(001)-oriented monoclinic InAsTe3 surface [#11] by DFT (r2SCAN) -> IP 5.33 eV
(103)-oriented orthorhombic MnFeGa surface [#62] by DFT (r2SCAN) -> surface energy 1.66 J/m2
monoclinic Rh4Si3As [#6] by DFT (r2SCAN) -> E_f -0.78 eV per atom
W2N [P63/mmc] by DFT (r2SCAN) -> crystal density 17.44 g cm⁻³, E_hull (compound itself excluded from the hull) 72 meV per atom, atomisation energy per atom 7.16 eV per atom, electronic DOS g(EF) 0.53 per eV per atom; vs lab value: W2N (cubic, Fm-3m): density = 17.7 g/cm³
tetragonal KGaTe2 [#140] by DFT (r2SCAN) -> net magnetic moment μ 0.00 Bohr magnetons per atom
rhombohedral Y4AgZn3 [#166] by r²SCAN+rVV10 -> hyperbolic window width ΔE 0.00 eV, CIE 1976 a,b chroma 2, CIELAB lightness 74, redness (a*) 1, CIE b* 2, minimum principal-axis plasma energy ħω_p,min 3.40 eV
matlockite (PbClF) [P4/nmm] by r²SCAN+rVV10 -> net magnetic moment μ 0.00 Bohr magnetons per atom
tetragonal ZnInAlS4 [#82] by r²SCAN+rVV10 -> volume per atom 22.3 A^3/atom
cubic LiPd6Te [#225] by DFT (r2SCAN) -> theoretical band-gap energy 0.00 eV
rhombohedral LuBi3O6 [#148] by DFT (r2SCAN) -> E_f -1.86 eV per atom
orthorhombic Sr3Ni2O5 [#71] by r²SCAN+U with the gap of HSE06, with independent particles -> k_film(365 nm) 0.25, n (film, λ = 365 nm) 2.54
Sb2OSeS [C2/m] by r²SCAN+rVV10 -> net magnetic moment μ 0.00 Bohr magnetons per atom
tetragonal Sc3MgRh2 [#123] by DFT (r2SCAN) -> bulk modulus B0 86 GPa
tetragonal CuCd2InS4 [#121] by DFT (r2SCAN) -> lattice thermal conductivity along the a axis at 300 K from the Boltzmann transport equation with r2SCAN 7.87 W/m-K, b-axis lattice thermal conductivity at 300 K from the Boltzmann transport equation with r2SCAN 7.87 W/m-K, κL,c(300 K) from DFT (r2SCAN) + phonon BTE 7.77 W/m-K, thermal-conductivity-weighted median phonon mean free path at 300 K from r2SCAN BTE calculations 173.1 nm, Tr(κL)/3 of the isotopically pure material at 300 K (BTE, r2SCAN functional) 7.94 W/m-K, relative weight of four-phonon processes in the scattering of heat-conducting phonons at 300 K (r2SCAN Boltzmann transport) 23.0 %
1T-HfS2 [P-3m1] by hybrid DFT (HSE06) -> theoretical min. direct gap 2.78 eV
(210)-oriented FeSi-type PtAl surface by DFT (r2SCAN) -> WF 4.64 eV